- Nb1 P1 (space group I4_1md), free-standing (112) slab, 0.66 nm thick,, 6 atomic planes, asymmetric terminations, Nb-terminated upper surface with an ordered array of 3.4 Cl adatoms per nm², 300 K, current parallel to [11-1]: DFT (r2SCAN) (remark: not checked against measurements; magnetic here, unlike the bulk, perhaps spuriously; functionals differ widely on its moments) ballistic conductance per width 1.71 G₀/nm, ballistic conductance per cross-sectional area 0.202 ×10¹⁵ S/m², ratio to the bulk's ballistic conductance per area 5.70, ratio to the bulk's conductivity (at the same constant relaxation time) 3.16, share of the ballistic conductance in the majority spin channel 63 %, ratio to the clean film's ballistic conductance (along the same crystal direction) 1.33